DFT results

When Hf6FeTeS (P-6, hexagonal) is calculated with DFT-r2SCAN (remark: doubtful), the volume is 19 Å³/atom.

We ran DFT-PBE on Zn2InAl3O8 (Cm) and found that its volume is 11 Å³/atom.